Calculations on the (11-20) face of magnesium germanium nitride (MgGeN2) (P3m1, trigonal) (6.4 Å thin film) with GGA-PBEsol yield a surface energy γ of 1.24 J m⁻².
With GGA-PBE, we obtain for Sc2GaAl3N6 (Cm, monoclinic) a m_e* of 0.78 m_e.